DFT results

When the gas-phase reaction TeH(vinyl) → Te + C2H4 is calculated with transition-state theory on ωB97M-V//PBE0-D3(BJ) (remark: not checked against measurements; the products need a change of spin), the base-10 logarithm of the high-pressure limiting rate constant (in s⁻¹) at 200 °C is -2.5, the base-10 logarithm of the high-pressure limiting rate constant (in s⁻¹) at 300 °C is 0.2 and the base-10 logarithm of the high-pressure limiting rate constant (in s⁻¹) at 400 °C is 2.1. When the gas-phase reaction W(NMe2)6 → WH(NMe2)5 + MeN=CH2 is calculated with transition-state theory on ωB97M-V//PBE0-D3(BJ) (remark: not checked against measurements), the base-10 logarithm of the high-pressure limiting rate constant (in s⁻¹) at 200 °C is -14.7, the base-10 logarithm of the high-pressure limiting rate constant (in s⁻¹) at 300 °C is -9.7 and the base-10 logarithm of the high-pressure limiting rate constant (in s⁻¹) at 400 °C is -6.1. We ran transition-state theory on ωB97M(2)//PBE0-D3(BJ) on the gas-phase reaction InMe2(NEtMe) → InHMe2 + MeN=CHMe (remark: not checked against measurements) and found that its base-10 logarithm of the high-pressure limiting rate constant (in s⁻¹) at 200 °C is -2.3, its base-10 logarithm of the high-pressure limiting rate constant (in s⁻¹) at 300 °C is 0.4 and its base-10 logarithm of the high-pressure limiting rate constant (in s⁻¹) at 400 °C is 2.3. When the gas-phase reaction SeH(NHtBu) → Se + tBuNH2 is calculated with transition-state theory on CCSD(T)//PBE0-D3(BJ) (remark: not checked against measurements; the products need a change of spin), the base-10 logarithm of the high-pressure limiting rate constant (in s⁻¹) at 200 °C is -2.4, the base-10 logarithm of the high-pressure limiting rate constant (in s⁻¹) at 300 °C is 0.4 and the base-10 logarithm of the high-pressure limiting rate constant (in s⁻¹) at 400 °C is 2.3. When the gas-phase reaction Hf(iPr)(OMe)3 → HfH(OMe)3 + propene is calculated with transition-state theory on PBE0-D3(BJ) (remark: not checked against measurements), the base-10 logarithm of the high-pressure limiting rate constant (in s⁻¹) at 200 °C is -3.7, the base-10 logarithm of the high-pressure limiting rate constant (in s⁻¹) at 300 °C is -0.8 and the base-10 logarithm of the high-pressure limiting rate constant (in s⁻¹) at 400 °C is 1.2. We ran transition-state theory on ωB97M-V//PBE0-D3(BJ) on the gas-phase reaction ZnCl(OEt) → ZnHCl + MeCHO (remark: not checked against measurements) and found that its base-10 logarithm of the high-pressure limiting rate constant (in s⁻¹) at 200 °C is -2.9, its base-10 logarithm of the high-pressure limiting rate constant (in s⁻¹) at 300 °C is -0.1 and its base-10 logarithm of the high-pressure limiting rate constant (in s⁻¹) at 400 °C is 1.9. When the gas-phase reaction Zr(OMe)3(OEt) → Zr(OH)(OMe)3 + C2H4 is calculated with transition-state theory on CCSD(T)//PBE0-D3(BJ) (remark: not checked against measurements), the base-10 logarithm of the high-pressure limiting rate constant (in s⁻¹) at 200 °C is -17.2, the base-10 logarithm of the high-pressure limiting rate constant (in s⁻¹) at 300 °C is -11.7 and the base-10 logarithm of the high-pressure limiting rate constant (in s⁻¹) at 400 °C is -7.8. We ran transition-state theory on CCSD(T)//PBE0-D3(BJ) on the gas-phase reaction Sn(iPr)Cl3 → SnHCl3 + propene (remark: not checked against measurements) and found that its base-10 logarithm of the high-pressure limiting rate constant (in s⁻¹) at 200 °C is -22.5, its base-10 logarithm of the high-pressure limiting rate constant (in s⁻¹) at 300 °C is -16.2 and its base-10 logarithm of the high-pressure limiting rate constant (in s⁻¹) at 400 °C is -11.8. We ran transition-state theory on ωB97M-V//PBE0-D3(BJ) on the gas-phase reaction SnCl3(OEt) → SnCl3(OH) + C2H4 (remark: not checked against measurements) and found that its base-10 logarithm of the high-pressure limiting rate constant (in s⁻¹) at 200 °C is -12.9, its base-10 logarithm of the high-pressure limiting rate constant (in s⁻¹) at 300 °C is -8.1 and its base-10 logarithm of the high-pressure limiting rate constant (in s⁻¹) at 400 °C is -4.7. When the gas-phase reaction HfEtCl3 → HfHCl3 + C2H4 is calculated with transition-state theory on CCSD(T)//PBE0-D3(BJ) (remark: not checked against measurements; the saddle lies below the separated products), the base-10 logarithm of the high-pressure limiting rate constant (in s⁻¹) at 200 °C is -2.3, the base-10 logarithm of the high-pressure limiting rate constant (in s⁻¹) at 300 °C is 0.3 and the base-10 logarithm of the high-pressure limiting rate constant (in s⁻¹) at 400 °C is 2.2. When the gas-phase reaction Sb(NEt2)3 → Sb(NHEt)(NEt2)2 + C2H4 is calculated with transition-state theory on ωB97M-V//PBE0-D3(BJ) (remark: not checked against measurements), the base-10 logarithm of the high-pressure limiting rate constant (in s⁻¹) at 200 °C is -15.9, the base-10 logarithm of the high-pressure limiting rate constant (in s⁻¹) at 300 °C is -10.8 and the base-10 logarithm of the high-pressure limiting rate constant (in s⁻¹) at 400 °C is -7.2. When the gas-phase reaction GaH2(nPr) → GaH + C3H8 is calculated with transition-state theory on CCSD(T)//PBE0-D3(BJ) (remark: not checked against measurements), the base-10 logarithm of the high-pressure limiting rate constant (in s⁻¹) at 200 °C is -11.8, the base-10 logarithm of the high-pressure limiting rate constant (in s⁻¹) at 300 °C is -7.4 and the base-10 logarithm of the high-pressure limiting rate constant (in s⁻¹) at 400 °C is -4.4. When the gas-phase reaction ZrCp(OiPr)3 → ZrCpH(OiPr)2 + Me2CO is calculated with transition-state theory on PBE0-D3(BJ) (remark: not checked against measurements; the saddle lies below the separated products), the base-10 logarithm of the high-pressure limiting rate constant (in s⁻¹) at 200 °C is -9.2, the base-10 logarithm of the high-pressure limiting rate constant (in s⁻¹) at 300 °C is -5.4 and the base-10 logarithm of the high-pressure limiting rate constant (in s⁻¹) at 400 °C is -2.7. When the gas-phase reaction BH2(NEt2) → BH2(NHEt) + C2H4 is calculated with transition-state theory on CCSD(T)//PBE0-D3(BJ) (remark: not checked against measurements), the base-10 logarithm of the high-pressure limiting rate constant (in s⁻¹) at 200 °C is -26.6, the base-10 logarithm of the high-pressure limiting rate constant (in s⁻¹) at 300 °C is -19.4 and the base-10 logarithm of the high-pressure limiting rate constant (in s⁻¹) at 400 °C is -14.3. We ran transition-state theory on ωB97M-V//PBE0-D3(BJ) on the gas-phase reaction ZnCl(NiPr2) → ZnHCl + iPrN=CMe2 (remark: not checked against measurements) and found that its base-10 logarithm of the high-pressure limiting rate constant (in s⁻¹) at 200 °C is -5.9, its base-10 logarithm of the high-pressure limiting rate constant (in s⁻¹) at 300 °C is -2.6 and its base-10 logarithm of the high-pressure limiting rate constant (in s⁻¹) at 400 °C is -0.2. We ran transition-state theory on ωB97M-V//PBE0-D3(BJ) on the gas-phase reaction AlH2(NHMe) → AlH3 + HN=CH2 (remark: not checked against measurements; the saddle lies below the separated products) and found that its base-10 logarithm of the high-pressure limiting rate constant (in s⁻¹) at 200 °C is -5.2, its base-10 logarithm of the high-pressure limiting rate constant (in s⁻¹) at 300 °C is -2.0 and its base-10 logarithm of the high-pressure limiting rate constant (in s⁻¹) at 400 °C is 0.2. When the gas-phase reaction SiH3(NCO) → SiH2 + HNCO is calculated with transition-state theory on r2SCAN-D4//PBE0-D3(BJ) (remark: not checked against measurements; the saddle lies below the separated products), the base-10 logarithm of the high-pressure limiting rate constant (in s⁻¹) at 200 °C is -21.1, the base-10 logarithm of the high-pressure limiting rate constant (in s⁻¹) at 300 °C is -15.0 and the base-10 logarithm of the high-pressure limiting rate constant (in s⁻¹) at 400 °C is -10.7. We ran transition-state theory on ωB97M(2)//PBE0-D3(BJ) on the gas-phase reaction Hf(NHMe)4 → HfH(NHMe)3 + HN=CH2 (remark: not checked against measurements; the saddle lies below the separated products) and found that its base-10 logarithm of the high-pressure limiting rate constant (in s⁻¹) at 200 °C is -6.8, its base-10 logarithm of the high-pressure limiting rate constant (in s⁻¹) at 300 °C is -3.4 and its base-10 logarithm of the high-pressure limiting rate constant (in s⁻¹) at 400 °C is -1.0. We ran transition-state theory on r2SCAN-D4//PBE0-D3(BJ) on the gas-phase reaction SiH3(OiPr) → SiH4 + Me2CO (remark: not checked against measurements) and found that its base-10 logarithm of the high-pressure limiting rate constant (in s⁻¹) at 200 °C is -16.7, its base-10 logarithm of the high-pressure limiting rate constant (in s⁻¹) at 300 °C is -11.6 and its base-10 logarithm of the high-pressure limiting rate constant (in s⁻¹) at 400 °C is -7.9. When the gas-phase reaction AlH3 → AlH + H2 is calculated with transition-state theory on CCSD(T)//PBE0-D3(BJ) (remark: not checked against measurements), the base-10 logarithm of the high-pressure limiting rate constant (in s⁻¹) at 200 °C is -15.5, the base-10 logarithm of the high-pressure limiting rate constant (in s⁻¹) at 300 °C is -10.3 and the base-10 logarithm of the high-pressure limiting rate constant (in s⁻¹) at 400 °C is -6.6. We ran transition-state theory on PBE0-D3(BJ) on the gas-phase reaction Ge(NEtMe)2 → Ge(NHMe)(NEtMe) + C2H4 (remark: not checked against measurements) and found that its base-10 logarithm of the high-pressure limiting rate constant (in s⁻¹) at 200 °C is -17.1, its base-10 logarithm of the high-pressure limiting rate constant (in s⁻¹) at 300 °C is -11.7 and its base-10 logarithm of the high-pressure limiting rate constant (in s⁻¹) at 400 °C is -7.9. When the gas-phase reaction Bi(NiPr2)3 → BiH(NiPr2)2 + iPrN=CMe2 is calculated with transition-state theory on ωB97M(2)//PBE0-D3(BJ) (remark: not checked against measurements), the base-10 logarithm of the high-pressure limiting rate constant (in s⁻¹) at 200 °C is -6.8, the base-10 logarithm of the high-pressure limiting rate constant (in s⁻¹) at 300 °C is -3.3 and the base-10 logarithm of the high-pressure limiting rate constant (in s⁻¹) at 400 °C is -0.8. When the gas-phase reaction SiH3(NHiPr) → SiH3(NH2) + propene is calculated with transition-state theory on CCSD(T)//PBE0-D3(BJ) (remark: not checked against measurements), the base-10 logarithm of the high-pressure limiting rate constant (in s⁻¹) at 200 °C is -20.1, the base-10 logarithm of the high-pressure limiting rate constant (in s⁻¹) at 300 °C is -14.2 and the base-10 logarithm of the high-pressure limiting rate constant (in s⁻¹) at 400 °C is -10.1. We ran transition-state theory on CCSD(T)//PBE0-D3(BJ) on the gas-phase reaction Ga(NMe2) → GaH + MeN=CH2 (remark: not checked against measurements; the saddle lies below the separated products) and found that its base-10 logarithm of the high-pressure limiting rate constant (in s⁻¹) at 200 °C is -3.1, its base-10 logarithm of the high-pressure limiting rate constant (in s⁻¹) at 300 °C is -0.1 and its base-10 logarithm of the high-pressure limiting rate constant (in s⁻¹) at 400 °C is 2.0.